| compound | space group | method | remark | result |
|---|---|---|---|---|
| KNaTa$_2$Se$_6$ | P4/mmm | GGA-PBEsol | - | average volume per atom 25.5 Å3/atom |
| K2LiMnF6 | Fm-3m | GGA-PBE | doubtful: it includes the strain energy of another functional's geometry | formation enthalpy -2.89 eV per atom |
| YSc$_2$Ga$_3$N$_6$ | Cm | r²SCAN | - | electron band mass 0.48 m0 |
| Ru$_2$PtNi$_2$Si$_{10}$ | R3m | vdW-DF-C09 | - | formation enthalpy -0.36 eV per atom |